Computed values

With PBE, we obtain for cobalt iron fluoride (CoFeF6) (P21/c, #14) a net magnetic moment of 0.0 μB per atom.
With r2SCAN, we obtain for gadolinium palladium telluride (GdPd3Te4) (Pm-3n, #223) a net magnetic moment of 0.0 μB per atom.
Calculations on thallium tin sulfide (Tl2SnS3) (Cmcm, #63) with r2SCAN yield a net magnetic moment of 0.0 μB per atom.
Calculations on KCuMn3S4 (Ima2) with PBE yield a net magnetic moment of 0.0 μB per atom.
Calculations on gadolinium palladium antimonide (GdPdSb) (P63mc, #186) with r2SCAN yield a net magnetic moment of 0.0 μB per atom.
With r2SCAN, we obtain for rubidium barium osmium oxide (Rb2BaOsO6) (R-3, #148) a net magnetic moment of 0.0 μB per atom.
Calculations on lanthanum ruthenium rhodium arsenide (LaRuRhAs2) (I-4m2, #119) with r2SCAN yield a net magnetic moment of 0.0 μB per atom.
With r2SCAN, we obtain for Na2LiBO3 (P-1) a net magnetic moment of 0.0 μB per atom.
With HSE06, we obtain for actinium copper magnesium selenide (AcCuMgSe3) (Cmcm, #63) a net magnetic moment of 0.0 μB per atom.
Calculations on Cs2NaAl3F12 (P4332) with r2SCAN0 yield a net magnetic moment of 0.0 μB per atom.
With r2SCAN, we obtain for Li2BaSnS4 (I-42m) a net magnetic moment of 0.0 μB per atom.
Calculations on silver mercury tin sulfide (Ag2HgSnS4) (I-4, #82) with PBE yield a net magnetic moment of 0.0 μB per atom.